First-principles data

crystal & symmetry & method & formation energy per atom [eV per atom] & expt. \\
\hline
tetrahydroxydiborane & P21/c & MACE-MPA-0 (a learned potential that was trained on PBE), at its own relaxed structure and not DFT's & -1.30 & H4B2O4 (phase not stated): formation enthalpy = -335.6 kcal/mol (single crystal, 298 K, reaction calorimetry) \\
MnP-type PdGe & Pnma & PBEsol & -0.51 & - \\
CaBi2 & Cmcm & BEEF-vdW & -0.51 & - \\
sigma-phase Ta2Al & - & HSE06 & -0.33 & formation enthalpy = -34.2 kJ/mol, or -0.118 eV/atom (298 K, Knudsen effusion mass spectrometry) \\